{"compound": "tetragonal B2AsP", "space_group": "P-4m2", "method": "GGA-PBEsol", "transverse speed of sound in a polycrystal [km/s]": 5.839, "elastic Debye temperature [K]": 821.2}
{"compound": "hexagonal KCaYF6 (potassium calcium yttrium fluoride)", "space_group": "P-6", "method": "r²SCAN", "transverse speed of sound in a polycrystal [km/s]": 3.202, "elastic Debye temperature [K]": 450.4}
{"compound": "orthorhombic HfSnS4 (hafnium tin sulfide)", "space_group": "Pnc2", "method": "PET-OMAD-S (machine-learned potential)", "transverse speed of sound in a polycrystal [km/s]": 2.319, "elastic Debye temperature [K]": 278.1}
{"compound": "trigonal YMn2O6 (yttrium manganese oxide)", "space_group": "P-31m", "method": "r²SCAN", "transverse speed of sound in a polycrystal [km/s]": 3.716, "elastic Debye temperature [K]": 554.9}
{"compound": "orthorhombic Ba4SbBr5", "space_group": "Immm", "method": "GGA-PBEsol", "transverse speed of sound in a polycrystal [km/s]": 1.550, "elastic Debye temperature [K]": 150.0}
{"compound": "K6PbGeSe6", "space_group": "Cm", "method": "PET-MAD-S 1.6 (machine-learned potential)", "transverse speed of sound in a polycrystal [km/s]": 1.685, "elastic Debye temperature [K]": 172.6}
{"compound": "orthorhombic Cd5SSe3Te", "space_group": "Imm2", "method": "GGA-PBEsol", "transverse speed of sound in a polycrystal [km/s]": 1.656, "elastic Debye temperature [K]": 181.7}
{"compound": "monoclinic MgLi2GeSe2S2", "space_group": "C2", "method": "PET-OMat-S+D3(BJ) (machine-learned potential)", "transverse speed of sound in a polycrystal [km/s]": 2.230, "elastic Debye temperature [K]": 266.3}